Calculated properties

1. Nb2Pd (I4/mcm, No. 140): DFT-PBEsol lowest ω_opt(Γ) (< 0 if imaginary) 83.05 cm^-1
2. GaGeO3 (P-31m, No. 162), -3.6% strain along the [11-20] axis, no transverse cell relaxation: DFT-r2SCAN lowest ω_opt(Γ) (< 0 if imaginary) 147.8 cm^-1, mean clamped-ion dielectric constant 3.649, n_avg (long-wavelength limit, mean over directions) 1.910